Y on the Hf sublattice at the 180° domain boundary on (010) in polar orthorhombic HfO₂ (Pca2_1, No. 29), unflipped tetragonal distortion, zero polar-layer shift across the wall, q = -1, defect at x = 0, y = 0, z = 0 of the nonpolar parent cell, areal density 1/(53 Å²) on the wall
functional: PBEsol on r2SCAN+rVV10 geometries
remark: not checked against measurements; uncorrected for its images' field, which can attract the wall
defect-to-DW binding energy (positive means attraction): 0.025 eV
magnitude of ΔE between the domains on either side of the wall: 0.001 eV

the gas-phase dissociation CH2OH → HCHO + H, parent molecule: hydroxymethyl radical
functional: ωB97M-V//ωB97X-D3(BJ)
remark: not checked against measurements
D_0: 1.25 eV

amorphous In-Ga-Zn oxide (In:Ga:Zn = 1:1:4), O atom (bonded to 3 In and 1 Zn at 2.05 to 2.16 Å), defect-free, quenched sample 4
functional: LAK on r2SCAN geometries
remark: such values missed their lab check; a learned potential made the glass
electric quadrupole coupling constant C_Q of the O-17 nucleus: 2.24 MHz

bare C54-TiSi2(001), HfCl4 adsorbed on a full inhibitor layer of acetylacetone (enol) (bound by Hacac → C5H7O2* + H*; 2.6 per nm²), less one molecule per cell,, 1.57 nm² cell
functional: optB88-vdW//r2SCAN+rVV10
remark: not checked against measurements; the slab has a lower form
molecular E_ads, negative for exothermic adsorption: -2.93 eV

metal-ferroelectric-metal stack of (001)-oriented P4mm PbZr₀.₅Ti₀.₅O₃ and Al(001) electrodes at zero bias, 17 cation planes thick, ending in (Zr,Ti)O2, ordered alloy, fcc Al strained to fit the film, abrupt single-domain model, planes counted from the interface that the polarization points away from
functional: r2SCAN+rVV10
remark: not checked against measurements
average cation Bader charge in cation layer 13: 2.45 e
average cation Bader charge in cation layer 14: 1.40 e
average cation Bader charge in cation layer 15: 2.45 e
average cation Bader charge in cation layer 16: 1.40 e
average cation Bader charge in cation layer 17: 2.16 e

zircon-type hafnium orthosilicate, V_Hf–Hᵢ center, charge -1, C1 symmetry, local vibrational mode: the highest of 3 found about its light atoms, mainly a stretch of O-H
functional: DFT (r2SCAN)
remark: further local modes may be missing
wave number within the harmonic approximation: 3521 1/cm
harmonic frequency with the defect's H replaced by D: 2568 1/cm
harmonic wavenumber after ¹⁶O → ¹⁸O isotopic substitution of one oxygen atom 0.98 Å from the defect's hydrogen: 3510 1/cm

an N dangling bond (backed by two Si) with Se in place of the N near the interface of SiO2 on Si3N4, 6.0 Å into the amorphous Si3N4 from interface 2
functional: DFT (r2SCAN)
remark: one site in one model; not checked against measurements
passivation reaction energy (negative if exothermic) exchanging atoms with trigonal Se and N2 molecules (Fermi level at mid-gap of amorphous Si3N4): 1.22 eV

iridium (Fm3̄m), bound vacancy–boron pair, B coordinated by 5 Ir, vacancy formation energy included, B from B₂H₆ releasing H₂
functional: DFT (r2SCAN)
remark: not checked against measurements
dissolution energy neglecting zero-point vibrations: 1.59 eV
ZPE-corrected solution energy: 1.25 eV

elemental silver (Fm3̄m), bound vacancy–oxygen pair, O neighboring 4 Ag, incl. vacancy formation, μ_O from O₂(g)
functional: r2SCAN+rVV10 on rescaled r2SCAN geometries
remark: not checked against measurements
dissolution energy neglecting zero-point vibrations: 0.43 eV
energy of dissolution (r2SCAN ZPVE included): 0.42 eV

Mo(110), with half a layer of O in threefold hollows (2×1), C atom (in C4H10AlO; bonded to H, O and 2 C) of reacted AlMe2(OiPr) (split into C4H10AlO (on Mo and O) and CH3 (on Mo)), coverage 0.89 per nm²
functional: r2SCAN ΔSCF on r2SCAN+rVV10 geometries
remark: not checked against measurements; other products may be lower
core-level C 1s binding-energy shift (relative to C bonded to H, O and 2 C in gaseous AlMe2(OiPr), after adding the adsorbate-free surface's work function): -0.35 eV
initial-state part of the C 1s shift (relative to C bonded to H, O and 2 C in gaseous AlMe2(OiPr), after adding the adsorbate-free surface's work function): 1.57 eV
final-state (screening) part of the C 1s shift (relative to C bonded to H, O and 2 C in gaseous AlMe2(OiPr), after adding the adsorbate-free surface's work function): -1.92 eV

dissociative electron ionisation of isolated SiCl₃(NCO) (products: SiCl₃, NCO⁺, 2 e⁻)
functional: r2SCAN-D4//ωB97X-D3(BJ)
remark: not checked against measurements
0 K thermochemical threshold energy: 16.57 eV

gaseous AsOBr, name: bromooxoarsenic
functional: ωB97M-V//ωB97X-D3(BJ)
remark: not checked against measurements
vertical IE: 10.59 eV
adiabatic IE: 10.41 eV
EA_vert: 1.54 eV
adiabatic electron affinity E_ea: 1.83 eV
E(neutral) − E(anion) at the anion's equilibrium geometry: 2.07 eV

Si₃Ge (space group P-4m2) in which As replaces 6.25% of the Ge atoms (7.5×10²⁰ cm⁻³), ordered alloy supercell, periodic charge-neutral doping, pristine r2SCAN lattice constants, SOC not included
functional: DFT (r2SCAN)
remark: not checked against measurements
impurity potential seen by electrons 0.21 eV from E_C at a crystal momentum transfer of 0.57 Å⁻¹ (rms matrix element × V_cell): 21 eV Å³

polar o-phase (Pca21) ZrO₂ (011) film with 8 layers of metal ions and vacuum on both sides, polarization along c, 1 Cl⁻ adsorbed on the positive surface and 1 H⁺ on the negative surface per 38 Å² cell
functional: r2SCAN+rVV10
remark: not checked against measurements; sensitive to the arrangement of H; the k-mesh can miss a band edge
electron affinity χ of the positively poled surface, referenced to the bulk conduction band minimum: 4.36 eV
bulk-referenced electron affinity (negative polarization face): 1.73 eV

B in place of one Si atom 2.3 Å below the Mo/Si-terminated tetragonal MoSi2(110) surface
functional: rev-vdW-DF2
Δz of B from the topmost clean-surface atoms (positive outward): -2.23 Å
B offset from the lattice site: 0.23 Å
shortest B–Mo distance: 2.31 Å
shortest B–Si distance: 2.33 Å
Bader charge on B: -0.53 e
Δr_max (host atoms): 0.30 Å

uncovered Cu(100) substrate, recoil ejection of Cu from the surface, E_recoil = 5.133 eV, directed along the outward normal, on the topmost Cu (8 Cu–Cu bonds to the slab), A_cell = 1.01 nm², T = 0 K, single run
functional: r2SCAN molecular dynamics
remark: may be off, as the trajectory didn't conserve energy well
out-of-plane kinetic energy of the copper atom at 139.58 fs: 0.71 eV
out-of-plane kinetic energy of the copper atom at 175.45 fs: 0.53 eV

(010)-oriented β-Ga₂O₃ with a hydroxylated surface, 5.8 terminal and 5.8 bridge-bonded OH per nm², reaction O-H* + ZnCl2 → O-ZnCl* + HCl (first ligand exchange), 1.37 nm² simulation cell
functional: r2SCAN+rVV10
ZPE contribution to the overall reaction energy, with reactants and products both at infinite separation: -0.11 eV

fluorinated (110) face of rutile-phase SnO₂ carrying 4.7 terminal and 4.7 bridging fluorine atoms per square nanometer, surface Sn atom (bonded to 4 O and 2 F; 2.1 Å below the surface's top heavy atom; one of 6 alike)
functional: r2SCAN ΔSCF on r2SCAN+rVV10 geometries
remark: its lab check passed, but had no case like this; its calibration, in a metal, may not carry over
Sn 3d5/2 ionization potential (IP, relative to vacuum, aligned to one experimental line): 495.34 eV

InGaZnO₄ quenched into the amorphous state at 3 K ps⁻¹, O atom (bonded to 1 In and 2 Ga; 2.62 Å from the defect) at an O vacancy (charge +2; the missing O was bonded to 1 In and 2 Ga; nearest metals Ga at 2.2 Å, In at 2.5 Å, Ga at 2.7 Å, Ga at 3.2 Å and In at 3.7 Å)
functional: DFT (r2SCAN)
remark: not checked against measurements; a learned potential made the glass; includes a lasting rearrangement of the glass; without the cell's charged background, about 0.2 eV higher per unit of positive charge; with the core hole its sign may differ
initial-state contribution to the O 1s binding energy shift from the average over O atoms in the defect-free film: 0.62 eV
initial-state oxygen 1s core-electron binding energy minus that of the same atom without the defect: 0.49 eV

4H-SiC(0001), with one OH on each top Si atom, reaction Ru(tmm)(CO)3 → Ru(tmm)(CO)2* + CO (Ru(tmm)(CO)3 = tricarbonyl(trimethylenemethane)ruthenium), 0.98 nm² cell, gas at 10 Pa
functional: transition-state theory on rev-vdW-DF2//r2SCAN+rVV10
remark: this method missed its lab check on sticking probabilities; a higher saddle may lie on the way; on the hexagonally stacked one of this polytype's two terraces
Arrhenius E_a of the reaction from the adsorbed state at 250 °C: 1.86 eV
decadic logarithm of the rate coefficient in s⁻¹ for reaction out of the adsorbed state at 250 °C: -4.7
base-10 logarithm of the reactive sticking coefficient, 250 °C: -19.0

a-HfO₂ with an OH site density of 6.7 sites/nm², reaction O-H* + HfCp(NMe2)3 → O-Hf(C5H5)(NMe2)2* + HNMe2 (HfCp(NMe2)3 = (cyclopentadienyl)tris(dimethylamido)hafnium), 1.19 nm² periodic slab model
functional: r2SCAN+rVV10
remark: this method missed its lab check on barriers; a lower path may exist; includes a rearrangement of the surface; one patch of a glass that a learned potential made
ΔE‡ (from the adsorbed state): 0.02 eV

third transition state in the aqueous cleavage of the Si-O bond of Si(OH)3-OAl(OH)3⁻ (a cluster model of a silicate of Al) by HF with H3O⁺, 3 further explicit waters, etchant at 1 mol/L, its parts already together, associative path; at this point: H transfer
functional: ωB97M-V/SMD//B3LYP-D4
Si-O Wiberg bond order (bond to the leaving group): 0.64
partial charge on the central Si from IAO population analysis: 1.92 e
IAO atomic charge on the departing O atom: -0.97 e

one Cu adatom at the triangular-microfaceted B step of the Ru(0001) surface
functional: transition-state theory on r2SCAN+rVV10 with PBEsol's prefactor
remark: this method missed its lab check on barriers; the program warned about an electronic state; the slab's magnetism may be an artefact
step-down hop rate per path at 25 °C: 190 s⁻¹
step-down hop rate per path at 100 °C: 20000 s⁻¹
step-down hop rate per path at 250 °C: 3.8e+06 s⁻¹
step-down hop rate per path at 400 °C: 7.1e+07 s⁻¹

Al(CH₃CH(CH₂)CH₃)3F* on Al-terminated Al₃Ti(110)
functional: r2SCAN+rVV10//rev-vdW-DF2
remark: the same calculation in rev-vdW-DF2 missed its lab check
formation energy taking Al(s), CH₄(g), HF(g) and H₂(g) as the reference states: 5.50 eV

non-polar orthorhombic (Pbcn) Hf0.5Zr0.5O2, clamped to the polar phase's (001) plane at -2% biaxial strain, in its own lowest orientation, one quasi-random Hf16Zr16O64 cell
functional: r2SCAN+rVV10
average Bader charge of Hf: 2.73 e
average Bader charge of Zr: 2.70 e
average Bader charge of O: -1.36 e

SF₄/CoSi₂(111), clean surface, Si-Co-Si trilayer termination, 0.91 intact molecules per nm²
functional: r2SCAN+rVV10
remark: not checked against measurements; at best metastable, as a reacted form is lower in r2SCAN+rVV10
E_slab+ads − E_slab − E_ads,free: -0.29 eV

gas-phase reaction Te(iPr)2 + H2O → Te(iPr)(OH) + C3H8
functional: transition-state theory on PBE0-D3(BJ)
remark: not checked against measurements; the barrier from the reactants' complex may be much higher
decadic logarithm of the rate per molecule (s⁻¹) at T = 200 °C with 100 Pa of the co-reactant: -22.9
decadic logarithm of the rate per molecule (s⁻¹) at T = 300 °C with 100 Pa of the co-reactant: -18.4
decadic logarithm of the rate per molecule (s⁻¹) at T = 400 °C with 100 Pa of the co-reactant: -15.3

180°-twisted heterobilayer of PtSe₂ atop ZrS₂ with the stacking sequence AbC AcB, atomic planes listed from the bottom, A/B/C for anions, layers strained to share one in-plane unit cell
functional: rev-vdW-DF2
remark: not checked against measurements
potential step ΔV (upper minus lower vacuum): 25.7 mV
rigid-layer shear mode frequency: 16.6 1/cm
wavenumber of the rigid-layer breathing mode: 34.4 1/cm

a-SiO₂ with an OH site density of 4.1 sites/nm², bis(ethylcyclopentadienyl)ruthenium adsorbed on a full inhibitor layer of butanoic acid (bound by nPrCOOH + OH* → C4H7O2* + H2O; 3.4 per nm²), less one molecule per cell,, 1.45 nm² periodic slab model
functional: HSE06-D3(BJ)//r2SCAN+rVV10
remark: not checked against measurements; one patch of a glass that a learned potential made; the slab has a lower form
molecular E_ads, negative for exothermic adsorption: -0.79 eV

AlAs₄In₃ (P4̄3m), point defect Ti_In, ordered alloy
functional: DD-RSH-CAM
nearest-neighbor Ti-As distance (charge state 0): 2.55 Å
off-center displacement of Ti (charge state 0): 0.01 Å

wurtzite AlN with Mg on 25% of the cation sites and Si on 25% of the cation sites, stress-free, one quasi-random Al24Mg12Si12N48 cell
functional: DFT-PBEsol
remark: the same calculation in HSE06 missed its lab check
calculated band gap (counting any defect levels): 2.7 eV

HfZrO4 (Pc), interstitial O next to interstitial O, polar orthorhombic phase, Hf and Zr in alternate (001) planes, charge +1, spin 1/2, about C1 symmetry, nucleus: O with 1 O at 1.32 Å, 2 Hf at 2.15 to 2.20 Å and 1 Zr at 2.82 Å, part of the defect, 1.32 Å from the atom with the most spin
functional: DD-PBE0 on HSE06 geometries
remark: this charge is never the stable one
¹⁷O Fermi contact term: -26.8 MHz
b(¹⁷O) in A∥ = a + 2b: -58.5 MHz
electric quadrupole interaction constant eQV_zz/h of O-17: -14.8 MHz
N↑ − N↓ in the atom's Voronoi cell: 0.319 electrons